DFT results

r²SCAN+rVV10 predicts that an F atom (in F5W; bonded to W; accepting 2 H bonds from O; one of 5 alike) of reacted WF6 (split into F5OW (with O from the slab, with no bond to the surface) and F (on Mg)) on hydroxylated MgO(111) surface with 13.1 bridging OH groups per nm² (adsorption density 1.09 nm⁻²) (remark: other products may be lower) has a fluorine–tungsten bond length of 1.92 Å, a smallest hydrogen–acceptor separation in hydrogen bonds donated to this atom by oxygen of 1.95 Å and a perpendicular height above the outermost heavy atom of the adsorbate-free substrate of 2.2 Å.